Calculated properties

compound & symmetry & case & functional & result \\
\hline
Ti3Cu3O & Fd-3m & - & mBEEF & density of states within about 0.4 eV of the Fermi level 0.863 states/eV per atom \\
MgYAu$_4$Zn$_2$ & - & (11-20) surface slab, ca. 9 Å thick, outermost gold exchanged for cadmium & DFT (PBEsol) & work function 4.09 eV \\
α-sodium tetrahydroaluminate & - & (1 0 1) facet, slab thickness = 9.0 Å & r2SCAN+D3(BJ)-ATM & surface energy 0.33 J/m2 \\
Ta$_2$W$_4$Ga$_5$B$_3$ & C2, No. 5 & - & r2SCAN meta-GGA & formation energy 0.17 eV/atom \\
InGa$_2$BAs$_4$ & R3m, No. 160 & (11-20) facet, slab thickness = 7.8 Å & HSE03 & calculated smallest direct gap 1.472 eV \\
LaBi2AlO6 & R3 & Sc substituting for La, 1 in 4 & DD-r2SCANH & calculated widest gap near the Fermi level 4.361 eV; calculated gap between filled and empty levels 4.361 eV \\
La$_2$Rh$_3$AuGa$_4$ & P-4m2, No. 115 & neutral interstitial O, 30-atom simulation cell, with respect to the elemental phases & r2SCAN meta-GGA & formation energy -3.10 eV \\
NbWAl$_6$ & C2/m, No. 12 & - & AM05 & density of states within about 0.2 eV of the Fermi level 0.432 states/eV per atom \\